Compound & Symmetry & Case & Functional & Remark & Result \\
\hline
neutral Mo atom interacting with a neutral Tc atom in vacuum & - & lowest unrestricted SCF solution located & scalar-relativistic r2SCAN & - & net number of unpaired spins (0.9 Å apart) 1; net number of unpaired spins (1 Å apart) 1; net number of unpaired spins (1.1 Å apart) 1; net number of unpaired spins (1.3 Å apart) 1; net number of unpaired spins (1.4 Å apart) 1; net number of unpaired spins (1.5 Å apart) 1 \\
elementary step CH$_{2}$N* → CH$_{2}$* + N* at the Al/Sc-terminated (111) surface of Al$_{3}$Sc & - & - & harmonic transition-state theory on optB88-vdW//rev-vdW-DF2 & the same calculation in rev-vdW-DF2 missed its lab check on barriers & log10 of the forward rate constant in s⁻¹ (200 °C) 2.4; log10 of the forward rate constant in s⁻¹ (300 °C) 4.2; log10 of the forward rate constant in s⁻¹ (400 °C) 5.5; log10 of the backward rate constant in s⁻¹ (300 °C, per site at unit coverages) -3.1 \\
β-Si3N4(0001) with 6.0 NH2 and 6.0 NH per nm² & - & band of the N-H stretch of hydrogen-bonded NH bonded to two Si (the lower in wavenumber of 2 such; one mode per cell) at the reacting site after the step N-H* + SiH2I2 → N-SiH2I* + HI, 1.5 nm² cell & r2SCAN+rVV10 & such values missed their lab check in r2SCAN+rVV10; the product may have lower forms; rough for a hydrogen-bonded group & anharmonic wavenumber (Morse estimate) 3017 cm-1 \\
extra In atom in organosilicate glass (SiCOH) with one methyl group to three Si & - & charge state q = +1, lowest-energy site per supercell, averaged over supercells & r2SCAN & this method missed its lab check; the glass is a bond-switching model & distance from In to its nearest atom 2.61 Å \\
a-InGaZnO (In:Ga:Zn = 5:1:6) & - & O atom (neighbours Zn at 1.97 Å (which has 4 O), Zn at 1.97 Å (4 O), In at 2.08 Å (5 O), Zn at 2.19 Å (5 O)), sample 2, generated by quenching, no defect introduced, smeared by 1 eV, energy axis anchored to the peak position measured for ZnO & r2SCAN with half a core hole & such values missed their lab check; a learned potential made the glass & onset of the O K-edge absorption (where the cross-section reaches 0.25 Mb) 531.40 eV; centroid of the O K-edge absorption (over 528 to 548 eV) 538.76 eV; peak energy of the O K-edge absorption (1st of 5 peaks) 533.0 eV; peak energy of the O K-edge absorption (2nd of 5 peaks) 534.8 eV; peak energy of the O K-edge absorption (3rd of 5 peaks) 538.3 eV; peak energy of the O K-edge absorption (4th of 5 peaks) 541.7 eV \\
amorphous-phase InGaZnO$_{4}$ & - & O atom (neighbours Ga at 1.81 Å (which has 4 O), In at 2.06 Å (6 O), In at 2.10 Å (5 O)), sample 8, generated by quenching, no defect introduced, smeared by 1 eV, energy axis anchored to the peak position measured for ZnO & LAK with a full core hole on r2SCAN geometries & such values missed their lab check; a learned potential made the glass & onset of the O K-edge absorption (where the cross-section reaches 0.25 Mb) 531.92 eV; centroid of the O K-edge absorption (over 528 to 548 eV) 538.76 eV; peak energy of the O K-edge absorption (1st of 3 peaks) 533.2 eV; peak energy of the O K-edge absorption (2nd of 3 peaks) 536.1 eV; peak energy of the O K-edge absorption (3rd of 3 peaks) 538.7 eV \\
hybrid organosilica glass (SiCOH) with CH$_{2}$ substituted for one in four bridging oxygens (simulation cell Si$_{32}$C$_{16}$O$_{48}$H$_{32}$) & - & one H2 molecule, one cell's permeation bottleneck, transition state, inside a 8 Si/2 C/6 O ring, center 1.54 Å from the nearest original glass atom position, tightest contact 2.17 Å from H to H & r2SCAN+rVV10 & the glass is a bond-switching model; the top is approximate, as no saddle converged & Bader charge of the molecule 0.01 e; bond length in the molecule 0.741 Å; largest displacement of an atom of the glass 0.97 Å; strain energy of the glass 0.15 eV \\
MoS$_{2}$/CuGaP$_{2}$Se$_{6}$ heterostructure (monolayer on polar monolayer) & - & 2×2/1×1 stacking, polar layer strained to match, polarization pointing toward MoS$_{2}$ on its Cu side & rev-vdW-DF2 with spin-orbit coupling & not checked against measurements & valence band offset (MoS2's edge minus the polar layer's) -0.455 eV; valence band edge of MoS2 relative to the vacuum below the polar layer -6.261 eV; conduction band offset (MoS2's edge minus the polar layer's) 0.324 eV; conduction band edge of MoS2 relative to the vacuum below the polar layer -4.579 eV \\
α-quartz SiO2 & P3221 & F on O's site next to F on O's site, in its lowest form at each charge & HSE06 & the pair may not be bound; not checked against measurements & lowest principal value of the elastic dipole (positive if it expands the crystal) (charge +2, Fermi level at the valence band top) -8.6 eV; middle principal value of the elastic dipole (positive if it expands the crystal) (charge +2, Fermi level at the valence band top) -3.3 eV; highest principal value of the elastic dipole (positive if it expands the crystal) (charge +2, Fermi level at the valence band top) 1.3 eV \\
neutral Te atom interacting with a neutral Au atom in vacuum & - & lowest-lying state found, central collision (b = 0), energy in the centre-of-mass frame & scalar-relativistic r2SCAN & not checked against measurements & distance of closest approach (at 1000 eV) 0.770 Å; distance of closest approach (at 3000 eV) 0.567 Å \\
tetragonal (P42/nmc) Hf0.5Zr0.5O2 with Ge on 6.25% of the cation sites & - & clamped to the polar phase's (111) plane at -2% biaxial strain, in its own lowest orientation, one quasi-random Hf15Zr15Ge2O64 cell & PBEsol & not checked against measurements; the tetragonal cell is distorted, and is tetragonal only on average & calculated band gap (counting any defect levels) 4.05 eV \\
SiF* + H* → HF* + Si* step on the Si-terminated (112) facet of tetragonal WSi$_{2}$ & - & - & RPBE//rev-vdW-DF2 & not checked against measurements; the surface itself rearranges & reaction energy (each species adsorbed separately) 1.35 eV \\
lone Pd adatom on H/Si(111) with every first-layer Si atom bearing one H & - & allowing chemical reaction with the surface & rev-vdW-DF2 & the same calculation in r2SCAN+rVV10 missed its lab check; it reacts with the surface, and a lower structure may well be missing & binding energy against the free atom (positive if bound) 3.03 eV \\
PF$_{3}$-covered Ir(111) & - & surface cell area 1.03 nm² & r2SCAN+rVV10//rev-vdW-DF2 & at best metastable in rev-vdW-DF2; a forced packing, past saturation & mean adsorption energy per adsorbate (negative if bound) (7.8 per nm²) -0.77 eV \\
tetragonal ZrO$_{2}$:Ge (P42/nmc, Ge at 18.8% of cations) & - & zero stress, one Zr$_{26}$Ge$_{6}$O$_{64}$ special quasirandom structure (SQS) & r2SCAN & the same calculation in r2SCAN+rVV10 missed its lab check; the monoclinic phase is strongly distorted & energy relative to the monoclinic phase -7.4 meV per formula unit \\
oxygen vacancy near the interface of (0001)-oriented GaN with Al$_{2}$O$_{3}$ & - & interface 1, GaN (0001) (Ga face)/amorphous Al$_{2}$O$_{3}$, d = 2.7 Å into the Al$_{2}$O$_{3}$, site bonded to 3 Al atoms & HISS & one site in one model; one charge is only metastable; includes a wider rearrangement of the stack; the carrier is trapped on other atoms nearby; not converged with the cell's size; a lower structure may be missing; the same calculation in HSE06 missed its lab check & transition level above valence band of GaN (+2/+1) 4.69 eV \\
diamond-cubic germanium & - & complex of hydrogen at an interstitial site and a substitutional carbon atom (H$_{\mathrm{i}}$–C$_{\mathrm{Ge}}$), N↑ − N↓ equivalent to 1 μB at q = 0 and 0 μB at q = -1, higher-lying local minimum at q = 0 & HSE06 & it has rearranged away from the named sites & mass-weighted displacement ΔQ between the charge states (0/-1) 3.82 amu^½ Å; largest displacement of an atom between the charge states (0/-1) 0.35 Å \\
a-Al$_{2}$O$_{3}$ with an OH site density of 7.2 sites/nm² & - & reaction O-H* + MoCl5 → O-MoCl4* + HCl at a full inhibitor layer of pivalic acid (bound by tBuCOOH + OH* → C5H9O2* + H2O; 3.6 per nm²), less one molecule per cell,, 1.11 nm² periodic slab, gas held at 10 Pa & transition-state theory on r2SCAN+rVV10 & not checked against measurements; from a constrained structure, not a true saddle; one patch of a glass that a learned potential made; the slab has a lower form; the true top may be higher; with estimated vibrations & log10 of the net rate per site in s⁻¹, ignoring competing reactions (250 °C) -5.5; log10 of the net rate per site in s⁻¹, ignoring competing reactions (400 °C) -4.8; log10 of the net rate per site in s⁻¹, ignoring competing reactions (550 °C) -4.4 \\
indium gallium oxide (amorphous, 1 In per 1 Ga) & - & In atom (neighbours O at 2.08, 2.18, 2.20, 2.31 and 2.34 Å; H at 1.81 Å; nearest metal Ga at 3.10 Å; 1.81 Å from the defect) at an O vacancy holding one H (charge +1; as H on metal; the missing O was bonded to 3 In; nearest metals In at 2.0 Å, In at 2.2 Å, In at 2.5 Å, Ga at 3.4 Å and In at 3.4 Å) & LAK on r2SCAN geometries & such values missed their lab check, which had only other elements; a learned potential made the glass & quadrupole coupling C_Q of ¹¹⁵In -203 MHz; field-gradient asymmetry η 0.54 \\
alpha-MgPd$_{3}$ & - & r²SCAN geometry & r2SCAN + spin-orbit coupling & - & mean Fermi velocity 4.62 ×10⁵ m/s \\
first intermediate in the aqueous cleavage of the Si-O bond of Si(OSiH3)2(OH)-OSiH3 (a cluster model of SiO2) by HF2⁻ with NH4⁺ & - & 3 further explicit waters, etchant at 1 mol/L, its parts already together, associative path; at this point: adduct & B3LYP-D4/C-PCM & - & Si-O distance (bond to the leaving group) 1.764 Å; Si-F distance (new bond) 1.746 Å; angle between the new bond and the bond to the leaving group 179 degrees \\
w-GaN:B with B at 16.7% of cation sites & - & stress-free, Ga$_{40}$B$_{8}$N$_{48}$ SQS supercell, one configuration, monodomain & r2SCAN+rVV10 & not checked against measurements & piezoelectric constant e31 -0.41 C/m²; piezoelectric constant e15 -0.22 C/m²; piezoelectric constant e31,f of a clamped film -0.40 C/m² \\
neutral B atom interacting with a neutral Ag atom in vacuum & - & lowest unrestricted SCF solution located & scalar-relativistic r2SCAN & - & expectation value of S² (0.4 Å apart) 2.04; expectation value of S² (0.45 Å apart) 2.04; expectation value of S² (0.5 Å apart) 2.04; expectation value of S² (0.6 Å apart) 2.01; expectation value of S² (0.7 Å apart) 0.00; expectation value of S² (0.8 Å apart) 0.00 \\
the gas-phase reaction AlCl2(NHMe) → AlHCl2 + HN=CH2 & - & - & transition-state theory on r2SCAN-D4//PBE0-D3(BJ) & not checked against measurements; the saddle lies below the separated products & log10 of the high-pressure rate constant in s⁻¹ (200 °C) -4.7; log10 of the high-pressure rate constant in s⁻¹ (300 °C) -1.5; log10 of the high-pressure rate constant in s⁻¹ (400 °C) 0.7 \\
C$_{2}$H$_{6}$ on the mixed silicon/titanium-terminated Ti$_{5}$Si$_{3}$ (0001) surface & - & - & rev-vdW-DF2 & this method missed its lab check; the program warned about an electronic state & adsorption energy (negative if bound) -0.38 eV; formation energy (against CH4(g) and H2(g)) 0.34 eV \\
m-hafnium oxide & - & lithium-on-hafnium substitution (Li$_{\mathrm{Hf}}$), charge -2, spin 1/2, about C1 symmetry, nucleus: Hf with 7 O at 2.03 to 2.22 Å, 2.14 Å from the atom with the most spin & DD-PBE0 on HSE06 geometries & this charge is never the stable one; the isotropic part lacks core polarization & isotropic ¹⁷⁷Hf hyperfine coupling a -21.0 MHz; axial ¹⁷⁷Hf hyperfine coupling b (A∥ = a + 2b) -0.88 MHz \\
Si-Si bond cleavage in SiF$_{3}$-SiH$_{3}$ (a cluster model of silicon) by HF in aqueous solution & - & 3 extra explicit H2O, [etchant] = 1 M, associative pathway & ωB97M-V/SMD//B3LYP-D4 & this method missed its lab check; a lower path may exist & gas-phase electronic part of the Gibbs energy barrier at 25 °C 123.0 kJ/mol; continuum solvation part of the Gibbs energy barrier at 25 °C -62.2 kJ/mol; zero-point part of the Gibbs energy barrier at 25 °C -1.7 kJ/mol; thermal enthalpy part of the Gibbs energy barrier at 25 °C 4.0 kJ/mol; entropic (-TΔS) part of the Gibbs energy barrier at 25 °C 39.9 kJ/mol \\
Mo(110) (clean surface) & - & O atom (bonded to H, and to 3 Mo of the surface) of intact adsorbed OH, 0.89 nm⁻² coverage & r2SCAN ΔSCF on r2SCAN+rVV10 geometries & - & core-level O 1s binding energy (from the Fermi level, calibrated to one measured line) 532.40 eV \\
hydroxylated monoclinic ZrO2(-111), with 4.5 bridging OH per nm² & - & F atom (in C5HF6O2; bonded to C; one of 6 alike) of reacted hexafluoroacetylacetone (enol) (split into C5HF6O2 (on Zr) and H (on O)), coverage 0.75 per nm² & HSE06 ΔSCF on r2SCAN+rVV10 geometries & not checked against measurements; other products may be lower & core-level F 1s binding-energy shift (relative to F bonded to C in gaseous Hhfac, 1.34 Å from its heavy neighbour) -1.16 eV \\
H2O adsorbed on bare β-Mo2N(001) & - & coverage 0.69 per nm², intact & r2SCAN+rVV10 & the surface is metastable, as it has a lower form & deformation energy of the surface 0.06 eV; deformation energy of the adsorbate 0.01 eV; interaction energy of the deformed adsorbate and surface -0.95 eV; nonlocal dispersion term of the adsorption energy -0.15 eV; zero-point energy change on adsorption 0.09 eV; highest harmonic wavenumber of the adsorbate 3767 cm-1 \\
CH3C(CH3)NCHC adsorbed on Si-terminated CoSi2(111) & - & - & optB88-vdW//rev-vdW-DF2 & the same calculation in rev-vdW-DF2 missed its lab check & formation energy (against CH4(g), NH3(g) and H2(g)) 5.17 eV \\
the gas-phase dissociative ionization e⁻ + Ta(NtBu)(NH2)2 → Ta(NH2)2⁺ + NtBu + 2 e⁻ & - & - & B2GP-PLYP-D3(BJ)//ωB97X-D3(BJ) & not checked against measurements; a ground state's spin is unsure & thermochemical threshold energy at 0 K 12.66 eV \\